First-principles data

| formula | system | theory | remark | upper temperature limit of the ALD window (scanned from 50 to 400 °C) [°C] |
|---|---|---|---|---|
| EBCHDRu–purge–O$_{2}$–purge sequence for thermal ALD of Ru on a Ru(0001) substrate | doses: 10 Pa for 2 s then 100 Pa for 10 s, with 5 s purges, PhEt: ethylbenzene, chd: 1,3-cyclohexadiene | a mean-field microkinetic model on optB88-vdW//rev-vdW-DF2 (worse than guessing on published processes) | this model missed its lab check; the model has no sink for the precursor's carbon, so any that stays limits growth; no sign that the precursor is stable | 400 |
| three-step thermal ALD of Rh on the Rh(211) surface (Rh(acac)(CO)$_{2}$ → O$_{3}$ → H$_{2}$) | doses: 10 Pa for 2 s then 100 Pa for 10 s then 100 Pa for 10 s, with 5 s purges, acac: acetylacetonate | a mean-field microkinetic model on optB88-vdW//rev-vdW-DF2 (worse than guessing on published processes) | this model missed its lab check; every site acts as a step edge in the model; the precursor already loosens a ligand as it lands; the model has no sink for the precursor's carbon, so any that stays limits growth; no sign that the precursor is stable; saturation is unsure, as dense layers rebuild the surface | 400 |